⅔ H + ⅓ F on Si(111) at −2.5% strain | PBEsol | surface grafting energy: -0.276 eV per site
RbNaPd4P4(100) in Amm2 | r²SCAN | WF: 1.83 eV
lithium tungstate (Li2WO4) in I-42d | GW (G₀W₀@r2SCAN) | calculated band gap: 7.94 eV [observed: Li2WO4 (R-3): optical gap 3.5 eV (indirect allowed Tauc fit, UV-Vis Kubelka-Munk Tauc plot)]
Cu2Al2SeS3 in Pm | HSE06+D3 | cell volume per atom: 18.7 Å³/atom
Na2SrO2 in P-3m1, V_O defect | the study of a defect in DD-RSH-CAM (on r2SCAN's structures) | anion vacancy donor level below the conduction band minimum (DD-RSH-CAM): 1.72 eV | min(E_T − E_V, E_C − E_T) for the deepest defect level in DD-RSH-CAM: 2.95 eV
Mn7Al10Bi2 in P4/nmm | r²SCAN (remark: the magnetic order is undecided) | total magnetic moment per atom: 0.00 μ_B/atom
crystal of GaAs grown at anion share 0.5 and a temperature of 400 °C, with zinc doping of 10^17.4 per cm³ | HSE (33% exact exchange) defect energies in mass action | log₁₀ of the free-hole density n_h in cm⁻³: 17.36 | log10 dopant solubility [cm^-3]: 18.82 | supersaturation expressed as a chemical potential difference: -0.384 eV
strontium disulfide (SrS2) in I4/mcm, start: r²SCAN | G₀W₀@r2SCAN | minimum direct G0W0 band gap (r2SCAN starting point): 3.73 eV | r2SCAN-based G0W0 direct–fundamental gap difference: 0.60 eV
ThNTe in P4/nmm | r2SCAN+rVV10 | theoretical density: 9.26 g/cm^3 | formation energy with respect to competing phases: 165 meV atom⁻¹ | cohesive energy (E_coh): 6.18 eV/atom | density of states at the Fermi level: 0.49 per eV per atom
MoC-gated HfO2/SiO2 bilayer (2.8 nm/0.7 nm) containing 1 cap-plane Al along with 3 O-plane and 4 contact-plane vacancies | VASP (PBE) | Vth: 0.667 V | common logarithm of the gate leakage current per unit area: -11.1 A/cm² | channel charge Q_ch/q: 0.467 10¹²/cm² | EWF: 4.89 eV
GaAl3O6(001) in Cm | r²SCAN | E_surf: 1.70 J/m2
Rb2Pd3Sb(10-11) in R-3m, another cut of the same face | r²SCAN | E_surf: 0.40 J/m2
cubic thallium(I) iodide(110) | HSE06, with the vacuum from r2SCAN+rVV10 | HSE06-calculated ionization energy (IE): 5.87 eV | HSE06 electron affinity of the most stable surface: 3.66 eV [observed: TlI (Cmcm): ionisation energy 5.6 eV (p-type), electron affinity 3 eV]
BaZr2SeS3 in I4/mmm | r2SCAN+rVV10 | theoretical density: 4.81 g/cm^3 | cohesive energy (E_coh): 5.76 eV/atom | density of states at the Fermi level: 0.19 per eV per atom
wolframite-type ScTaO4 in P2/c | DD-r2SCANH with spin-orbit coupling | E_g^dir − E_g (DD-r2SCANH): 0.00 eV
mercury titanate (HgTiO3) in R-3c | r²SCAN | total magnetic moment per atom: 0.00 μ_B/atom